{"formula": "TaAlCo4", "sg": "F-43m, cubic", "xc": "DFT-PBE", "atomic volume [Å³ per atom]": 12.1}